Computed values

D022 vanadium trialuminide; r2SCAN+rVV10; N(E) within ~0.2 eV of E_F: 0.213 states/eV per atom; mean magnitude of the group velocity on the Fermi surface: 2.037 10⁵ m/s
TaMo₅W₃ (Imm2, orthorhombic); LAK; N(E) within ~0.2 eV of E_F: 0.402 states/eV per atom
In3BNAs3 (R3m); DFT-PBEsol; N(E) within ~0.2 eV of E_F: 0.229 states/eV per atom
Sc₃HfN₄ (Cmmm, orthorhombic), uniaxial [001] strain of -2%; DFT-r2SCAN; N(E) within ~0.2 eV of E_F: 0.136 states/eV per atom; ΔE vs. the undeformed cell: 6.466 meV atom⁻¹; axial stress under uniaxial loading (tensile positive): -9.034 GPa